First-principles data

According to PBEsol, the (100) surface of V5Mo in Cmmm (8.5 Å film) has a calculated band gap of 0.0 eV.
According to rev-vdW-DF2, a (11-20)-oriented film of SnAuNiSb (approximately 10 Å thick, indexed in the unit cell of the ordered structure) has a calculated band gap of 0.0 eV.
At the HSE06 level, VHf2Se6 in P-31m shows a calculated band gap of 0.0 eV.
At the HSE06 level, CuScSSe in C2/m, #12 shows a calculated band gap of 1.8 eV.
According to HSE06+D3(BJ), SbAs3Se8 in Cm, #8 has a calculated band gap of 1.0 eV.
At the HSE06 level, Zr6AlAs2 in P-62m shows a calculated band gap of 0.0 eV.
According to BLYP, AuLa2Ge in P4/mmm, #123 has a calculated band gap of 0.0 eV.
At the HISS level, a free-standing 2D crystal of ZrHfS4 in C2/m, #12 (2-layer slab) shows a calculated band gap of 2.4 eV.